Q: What does DFT-r2SCAN give for LiHfPd (space group P4/nmm) (species: N2 O2)?
A: The −ΔE_rxn for N₂ uptake is 7.75 eV per molecule, the gravimetric N₂ uptake in the first step is 0.8 %, the −ΔE_rxn for O₂ uptake is 11.87 eV per molecule and the gravimetric O₂ uptake in the first step is 6.4 %.

Task: estimate the DFT-r2SCAN result for Ti3Si2 (space group P63/mmc) (species: N2).
Answer: −ΔE_rxn for N₂ uptake 6.89 eV per molecule and gravimetric N₂ uptake in the first step 2.8 %